Computed values

YIn7N8 (yttrium indium nitride) (Cm) / DFT (r2SCAN) / volume per atom 15.9 Å3/atom
K2U3Te4O18 (P-1) / hybrid DFT (HSE06) / volume per atom 16.4 Å3/atom
(H3O)2HfF6 (P-3m1) / r²SCAN+rVV10 / theoretical energy gap 7.98 eV
ordered Hf0.5Ti0.5N (R-3m), neutral vacancy on the N sublattice / DFT (r2SCAN) / vacancy-induced change in total magnetic moment 0.00 μ_B
CdZn3S4 (P-43m) / hybrid DFT (HSE06) / volume per atom 21.3 Å3/atom
half-Heusler LiBeSb (F-43m) / HSE06+D3 / theoretical energy gap 1.53 eV
Sr6ScCr(BO3)6 (R-3) / hybrid DFT (HSE06) / theoretical Eg (direct) 5.48 eV / density 4.23 g/cm³ / decomposition energy ΔEd (compound minus competing phases) -9 meV per atom
CdNi4O8 (cadmium nickel oxide) (R-3m) / DFT (r2SCAN) / shear modulus 55 GPa / elastic modulus 143 GPa
U2Ru6B (Fm-3m) / DFT (r2SCAN) / density 13.69 g/cm³ / decomposition energy ΔEd (compound minus competing phases) -61 meV per atom / E_coh 6.56 eV per atom / N(EF) 0.58 per eV per atom
intermetallic TiAu2 (I4/mmm) / DFT (r2SCAN) / relative area of the {001} form in the equilibrium morphology 2.9 %
BeZnSn2As4 (beryllium zinc tin arsenide) (I-42m) / hybrid DFT (HSE06) / formation energy per atom -0.25 eV per atom
Hf3Si2 (hafnium silicide) (P4/mbm) / DFT (PBEsol) / theoretical energy gap 0.00 eV